Simulation summary

Calculations on an O atom (bonded to 1 In, 1 Ga and 1 Zn; 2.71 Å from the defect) at an O vacancy holding two H (charge 0; as two H on metals; the missing O was bonded to 3 Zn; nearest metals Zn at 1.6 Å, Zn at 2.1 Å, Zn at 2.3 Å, Zn at 3.1 Å and In at 3.7 Å) in amorphous InGaZnO4 quenched at 270 K/ps with HSE06 on r2SCAN geometries (remark: such values missed their lab check; a learned potential made the glass) yield a quadrupole coupling C_Q of ¹⁷O of 3.84 MHz.